{"compound": "Ca2PtAu5Al4", "space_group": "Cmmm", "method": "r2SCAN+D3(BJ)-ATM", "remark": "doubtful: the cell and its end members may not have kept one structure", "mixing enthalpy with respect to P6/mmm CaPt3Al2 and P6/mmm CaAu3Al2 [meV per atom]": 8.041}